Calculated properties

r²SCAN+U shifted to the HSE06 gap predicts that V₂FeO₆ in P4₂nm has a computed onset above band gap of 0.13 eV, an onset of direct absorption at 10 per μm of 2.53 eV, a direct absorption at 589 nm of 0.00 per μm and an efficiency of an ideal solar cell 0.5 μm thick by direct absorption of 15.6 %.
r²SCAN shifted to the HSE06 gap predicts that Al₃AgAs₂Se₂ in P4̄m2 has a computed onset above band gap of 0.09 eV, an onset of direct absorption at 10 per μm of 3.53 eV, a direct absorption at 589 nm of 0.61 per μm and an efficiency of an ideal solar cell 0.5 μm thick by direct absorption of 17.4 %.
r²SCAN+rVV10 shifted to the HSE06 gap predicts that Rb2ZrTe3 in P21/c has a computed onset above band gap of 0.04 eV, an onset of direct absorption at 10 per μm of 0.87 eV, a direct absorption at 589 nm of 6.2 per μm and an efficiency of an ideal solar cell 0.5 μm thick by direct absorption of 24.0 %.
r²SCAN+rVV10 shifted to the HSE06 gap predicts that ThEr₃Na₃Te₈ in R3̄m (remark: 4f levels left out) has a computed onset above band gap of 0.67 eV, an onset of direct absorption at 10 per μm of 2.68 eV, a direct absorption at 589 nm of 0.29 per μm and an efficiency of an ideal solar cell 0.5 μm thick by direct absorption of 13.2 %.
r²SCAN shifted to the HSE06 gap gives V₃Na₂SeS₆ in Amm2 a computed onset above band gap of 0.23 eV, an onset of direct absorption at 10 per μm of 1.25 eV, a direct absorption at 589 nm of 33 per μm and an efficiency of an ideal solar cell 0.5 μm thick by direct absorption of 23.8 %.
r²SCAN+rVV10 shifted to the HSE06 gap gives Pm₂CeTl₃S₆ in C2/m (remark: 4f levels left out) a computed onset above band gap of 0.46 eV, an onset of direct absorption at 10 per μm of 4.99 eV, a direct absorption at 589 nm of 0.00 per μm and an efficiency of an ideal solar cell 0.5 μm thick by direct absorption of 3.7 %.
r²SCAN shifted to the HSE06 gap gives PbFr₂O₃ in Cmcm a computed onset above band gap of 0.14 eV, an onset of direct absorption at 10 per μm of 3.37 eV, a direct absorption at 589 nm of 0.00 per μm and an efficiency of an ideal solar cell 0.5 μm thick by direct absorption of 8.2 %.
r²SCAN shifted to the HSE06 gap gives V₂CaRb₃O₈ in C2/m a computed onset above band gap of 0.03 eV, an onset of direct absorption at 10 per μm of 2.37 eV, a direct absorption at 589 nm of 0.00 per μm and an efficiency of an ideal solar cell 0.5 μm thick by direct absorption of 14.2 %.
r²SCAN shifted to the HSE06 gap gives Cu₂HoGdO₂S₂ in P4mm (remark: 4f levels left out) a computed onset above band gap of 0.05 eV, an onset of direct absorption at 10 per μm of 3.43 eV, a direct absorption at 589 nm of 0.00 per μm and an efficiency of an ideal solar cell 0.5 μm thick by direct absorption of 7.5 %.
r²SCAN shifted to the HSE06 gap+SOC gives MgBi₂S₄ in R3̄m a computed onset above band gap of 0.12 eV, an onset of direct absorption at 10 per μm of 2.02 eV, a direct absorption at 589 nm of 12 per μm and an efficiency of an ideal solar cell 0.5 μm thick by direct absorption of 28.8 %.
r²SCAN shifted to the HSE06 gap gives NaBiCdO4 in Imma a computed onset above band gap of 0.91 eV, an onset of direct absorption at 10 per μm of 3.29 eV, a direct absorption at 589 nm of 0.11 per μm and an efficiency of an ideal solar cell 0.5 μm thick by direct absorption of 9.1 %.
r²SCAN shifted to the HSE06 gap gives BaEu2Ti2O7 in I4/mmm a computed onset above band gap of 0.23 eV, an onset of direct absorption at 10 per μm of 0.86 eV, a direct absorption at 589 nm of 13 per μm and an efficiency of an ideal solar cell 0.5 μm thick by direct absorption of 14.4 %.
r²SCAN shifted to the HSE06 gap predicts that Rb₃CaP₂O₈ in C2/m has a computed onset above band gap of 0.00 eV, an onset of direct absorption at 10 per μm of 0.76 eV, a direct absorption at 589 nm of 0.00 per μm and an efficiency of an ideal solar cell 0.5 μm thick by direct absorption of 15.8 %.
r²SCAN shifted to the HSE06 gap predicts that Tl2MgMnO6 in R3 has a computed onset above band gap of 0.32 eV, an onset of direct absorption at 10 per μm of 3.28 eV, a direct absorption at 589 nm of 0.00 per μm and an efficiency of an ideal solar cell 0.5 μm thick by direct absorption of 7.6 %.
r²SCAN shifted to the HSE06 gap predicts that Ti₅La₄O₂S₁₂ in Amm2 has a computed onset above band gap of 0.15 eV, an onset of direct absorption at 10 per μm of 1.49 eV, a direct absorption at 589 nm of 31 per μm and an efficiency of an ideal solar cell 0.5 μm thick by direct absorption of 27.5 %.
r²SCAN+rVV10 shifted to the HSE06 gap predicts that C₁₃H₁₃FN₂O₃ in P1̄ has a computed onset above band gap of 0.06 eV, an onset of direct absorption at 10 per μm of 3.34 eV, a direct absorption at 589 nm of 0.00 per μm and an efficiency of an ideal solar cell 0.5 μm thick by direct absorption of 2.0 %.
r²SCAN+U shifted to the HSE06 gap gives Ca2Ta2VO8 in C2/c a computed onset above band gap of 0.05 eV, an onset of direct absorption at 10 per μm of 3.12 eV, a direct absorption at 589 nm of 0.00 per μm and an efficiency of an ideal solar cell 0.5 μm thick by direct absorption of 7.8 %.
r²SCAN shifted to the HSE06 gap gives Ce₂CaS₂F₄ in I4/mmm a computed onset above band gap of 0.00 eV, an onset of direct absorption at 10 per μm of 4.67 eV, a direct absorption at 589 nm of 0.00 per μm and an efficiency of an ideal solar cell 0.5 μm thick by direct absorption of 17.9 %.
r²SCAN+rVV10 shifted to the HSE06 gap gives BaNaP in P6̄2m a computed onset above band gap of 0.12 eV, an onset of direct absorption at 10 per μm of 2.44 eV, a direct absorption at 589 nm of 4.5 per μm and an efficiency of an ideal solar cell 0.5 μm thick by direct absorption of 26.6 %.
r²SCAN+rVV10 shifted to the HSE06 gap predicts that Sr3AcSb2N in Immm has a computed onset above band gap of 0.64 eV, an onset of direct absorption at 10 per μm of 2.30 eV, a direct absorption at 589 nm of 7.2 per μm and an efficiency of an ideal solar cell 0.5 μm thick by direct absorption of 16.1 %.
r²SCAN shifted to the HSE06 gap gives CrTlO₄Br in C2/m a computed onset above band gap of 0.12 eV, an onset of direct absorption at 10 per μm of 3.14 eV, a direct absorption at 589 nm of 0.00 per μm and an efficiency of an ideal solar cell 0.5 μm thick by direct absorption of 8.5 %.
r²SCAN+rVV10 shifted to the HSE06 gap predicts that NbLiKBr₆ in C2/c has a computed onset above band gap of 0.04 eV, an onset of direct absorption at 10 per μm of 3.49 eV, a direct absorption at 589 nm of 0.00 per μm and an efficiency of an ideal solar cell 0.5 μm thick by direct absorption of 13.5 %.
r²SCAN+rVV10 shifted to the HSE06 gap gives KTlSe3 in Cmc21 a computed onset above band gap of 0.07 eV, an onset of direct absorption at 10 per μm of 1.78 eV, a direct absorption at 589 nm of 17 per μm and an efficiency of an ideal solar cell 0.5 μm thick by direct absorption of 28.8 %.
r²SCAN+rVV10 shifted to the HSE06 gap gives HgTlKS₂ in P2/c a computed onset above band gap of 0.44 eV, an onset of direct absorption at 10 per μm of 3.02 eV, a direct absorption at 589 nm of 0.11 per μm and an efficiency of an ideal solar cell 0.5 μm thick by direct absorption of 12.2 %.